Simulation summary

r2SCAN + Landauer transport gives Mn at the Σ3 (112)[1-10] symmetric tilt grain boundary (coherent twin) in bcc Mo (substituting for Mo, 1.37 solute atoms per nm²) (remark: this method missed its lab check on pure metals' clean boundaries; the functionals differ widely on the added resistance; what a magnetic solute adds depends strongly on the functional; the functionals differ on the solute's moment; may not be converged) a change in specific resistance relative to the clean grain boundary of 0.052 fΩ m², an area-specific resistance of 0.712 fΩ m², a mean electron reflection probability of 46.1 % and a Landauer G/A of 0.6471 ×10¹⁵ S/m². r2SCAN + Landauer transport gives interstitial-site N at the 70° asymmetric boundary joining (10 -6 -4 1) and (8 -6 -2 -9) grain surfaces in Ru (hcp) (rank 67 among 130 sites, lowest MLIP energy first, solute density 0.99 nm⁻²) (remark: this method missed its lab check on pure metals' clean boundaries) a change in specific resistance relative to the clean grain boundary of 0.061 fΩ m², an area-specific resistance of 0.820 fΩ m², a mean electron reflection probability for incidence from the (10 -6 -4 1) grain of 53.6 %, a mean electron reflection probability for incidence from the (8 -6 -2 -9) grain of 59.2 % and a Landauer G/A of 0.6878 ×10¹⁵ S/m². PBEsol + Landauer transport gives S at the Σ3(111)[1-10] coherent twin boundary in fcc Rh (on Rh sites, solute coverage 3.2 atoms/nm²) (remark: the same calculation in r2SCAN missed its lab check on pure metals' clean boundaries; may not be converged) a change in specific resistance relative to the clean grain boundary of 0.249 fΩ m², an area-specific resistance of 0.327 fΩ m², a mean electron reflection probability of 41.8 % and a Landauer G/A of 1.280 ×10¹⁵ S/m². LAK + Landauer transport predicts that substitutional P on the Al site at the Σ7(321)[-111] symmetric tilt grain boundary in CsCl-type NiAl (solute concentration per unit boundary area: 1.09 nm⁻²) (remark: the same calculation in r2SCAN missed its lab check on pure metals' clean boundaries; may not be converged) has a change in specific resistance relative to the clean grain boundary of 0.082 fΩ m², an area-specific resistance of 0.873 fΩ m², a mean electron reflection probability of 47.7 % and a Landauer G/A of 0.5459 ×10¹⁵ S/m². LAK + Landauer transport gives Mg at the Σ9 (221)[1-10] symmetric tilt grain boundary in fcc Cu (substituting for Cu, 2.61 solute atoms per nm²) (remark: the same calculation in r2SCAN missed its lab check on pure metals' clean boundaries; may not be converged) a change in specific resistance relative to the clean grain boundary of -0.017 fΩ m², an area-specific resistance of 0.238 fΩ m², a mean electron reflection probability of 21.3 % and a Landauer G/A of 0.8960 ×10¹⁵ S/m². r2SCAN + Landauer transport predicts that RuAl (CsCl structure) Σ3 (112)[1-10] STGB containing Zn substituted for Al (solute concentration per unit boundary area: 4.59 nm⁻²) (remark: this method missed its lab check on pure metals' clean boundaries; may not be converged) has a change in specific resistance relative to the clean grain boundary of 0.102 fΩ m², an area-specific resistance of 0.758 fΩ m², a mean electron reflection probability of 50.9 % and a Landauer G/A of 0.6716 ×10¹⁵ S/m². PBEsol + Landauer transport gives high-Σ asymmetric grain boundary in fcc Ir (Σ75, 52.2°, planes (3 -4 0)/(2 -11 10)) with interstitial O (rank 42 among 132 sites, lowest MLIP energy first, solute density 0.9 nm⁻²) (remark: the same calculation in r2SCAN missed its lab check on pure metals' clean boundaries) a change in specific resistance relative to the clean grain boundary of 0.049 fΩ m², an area-specific resistance of 0.621 fΩ m², a mean electron reflection probability for incidence from the (3 -4 0) grain of 56.3 %, a mean electron reflection probability for incidence from the (2 -11 10) grain of 55.6 % and a Landauer G/A of 0.9004 ×10¹⁵ S/m². r2SCAN + Landauer transport gives P substituted for Ti at the (113) twin boundary in TiSi2 (C54 structure) (areal solute density 1.4 atoms/nm², lattice parameters ordered a < b < c) (remark: this method missed its lab check on pure metals' clean boundaries; may not be converged) a change in specific resistance relative to the clean grain boundary of 0.51 fΩ m², an area-specific resistance of 2.18 fΩ m², a mean electron reflection probability of 56.7 % and a Landauer G/A of 0.2601 ×10¹⁵ S/m².